Calculated properties

## SrAl2PbO6 in R32
r2SCAN meta-GGA results
remark: doubtful: the gap is so narrow that the bands may be inverted
direction-averaged hole mass m_h (harmonic mean): 1.804 m₀

## La3Al15Ge5O37 in Cc
r2SCAN meta-GGA results
remark: doubtful: the cell isn't fully relaxed
direction-averaged hole mass m_h (harmonic mean): 3.625 m₀

## LaCu2BiO2Se2 in P4mm
DFT (PBEsol) results
remark: doubtful: the gap is so narrow that the bands may be inverted
direction-averaged hole mass m_h (harmonic mean): 0.972 m₀

## C6H2F4O2 in P21/c, at 3 GPa
r2SCAN+D3(BJ) results
direction-averaged hole mass m_h (harmonic mean): 5.195 m₀